{"formula": "MnRuGa2", "sg": "#225", "xc": "r2SCAN meta-GGA", "largest atomic moment [μB]": 3.55, "magnetisation [T]": 0.73, "size of the spin polarisation at Fermi level [%]": 20, "lead of parallel spins over the best other order [meV per magnetic atom]": 19.1}